NaIn$_2$LaP$_2$ [P$\bar{3}$m1, no. 164] / DFT-LDA (remark: doubtful: it includes the strain energy of another functional's geometry) / heat of formation -0.35 eV/atom
Ti$_3$Si$_5$C$_8$ [P3m1, no. 156] / rev-vdW-DF2 / heat of formation 0.45 eV/atom
Hf4CrCN4 [I4mm] / SevenNet-l3i5 (machine-learned potential) / heat of formation -1.35 eV/atom
CBr$_2$OS [P2$_1$/c, no. 14] / SevenNet-l3i5+D3(BJ) (machine-learned potential) (remark: doubtful: it relaxed to a cell whose proportions differ from the given one's by over 8%) / heat of formation -0.43 eV/atom
CrTi$_3$P$_4$ [P2/m, no. 10] / GGA-PBEsol (remark: not the ground state) / heat of formation -1.02 eV/atom
Ti$_3$Mo [Imma, no. 74] / DFT-LDA (remark: doubtful: it includes the strain energy of another functional's geometry) / heat of formation 0.00 eV/atom
PbWSSe$_3$ [Pm, no. 6] / PET-MAD-S 1.6 (machine-learned potential) (remark: doubtful: it includes the strain energy of another functional's geometry) / heat of formation -0.36 eV/atom
Al$_6$As$_5$Sb [P3m1, no. 156] / GGA-PBEsol / heat of formation -0.36 eV/atom
Sr$_4$Mg$_4$Ga$_3$Sn [Pm, no. 6] / HSE (remark: doubtful: it includes the strain energy of another functional's geometry) / heat of formation -0.40 eV/atom
LaScAl$_2$O$_6$ [Imm2, no. 44] / GGA-PBEsol / heat of formation -3.35 eV/atom
Ba2CuP2 [Cmc21] / GGA-PBEsol / heat of formation -0.77 eV/atom
Fe$_2$ZrGa$_2$ [I4/mmm, no. 139] / GGA-PBEsol / heat of formation -0.28 eV/atom
SiSb$_3$ [R$\bar{3}$m, no. 166] / SCAN+rVV10 / heat of formation 0.23 eV/atom
La$_4$Zn$_4$SiGe$_3$ [C2, no. 5] / PET-MAD-S 1.6 (machine-learned potential) / heat of formation -0.74 eV/atom
ordered CdS$_{0.75}$Se$_{0.25}$ [Pc, no. 7] / HSE / heat of formation -0.74 eV/atom
Cu2ZnGeS3Te [P1], P1 order with 42% unlike pairs / GGA-PBEsol / heat of formation -0.36 eV/atom
Ba2HfSe4 [P21/m] / HSE / heat of formation -1.94 eV/atom
PbSrAsSbO$_6$ [F$\bar{4}$3m, no. 216] / HSE / heat of formation -1.50 eV/atom
LiYbMn$_2$P$_2$ [P$\bar{3}$m1, no. 164] / r²SCAN (remark: not the ground state; doubtful) / heat of formation -0.61 eV/atom
Ca$_2$ZrTiO$_6$ [P4/mmm, no. 123] / GGA-PBEsol / heat of formation -3.18 eV/atom
LuPtC2 [P4/nmm] / r²SCAN / heat of formation -0.19 eV/atom
SrLa$_2$SnO$_6$ [R$\bar{3}$, no. 148] / LAK / heat of formation -3.12 eV/atom
UAgSi [P6$_3$/mmc, no. 194] / GGA-PBEsol / heat of formation 0.00 eV/atom
Bi2InGaC2O2 [P3m1] / r²SCAN / heat of formation 0.02 eV/atom